First-principles data

| formula | symmetry | system | functional | ionization energy [eV] |
|---|---|---|---|---|
| YMoN3 | Ama2 | (100) slab, film thickness 3.7 Å | HSE06 hybrid DFT | 4.96 |
| Sc2InN3 | Cmcm | (001) slab, film thickness 9.1 Å | r2SCAN meta-GGA | 4.24 |
| ZrTeS4 | C2/m | sheet, 5 layers | MS-B86bl | 5.78 |
| Pd2S3 | Pmmn | atomically thin sheet, thickness 1 layer | vdW-DF-cx | 4.82 |
| In5P2As2Sb | Cm | (010) slab, film thickness 4.3 Å | HSE06 hybrid DFT | 5.54 |
| CsMgTlCl6 | P312 | (11-20) slab, film thickness 6.6 Å | DFT-LDA | 7.09 |
| K4ZnSb2 | R-3m | (10-10) slab, film thickness 8.6 Å | BEEF-vdW | 2.63 |
| CaPb2O2Cl2 | - | atomically thin sheet | TASK | 6.35 |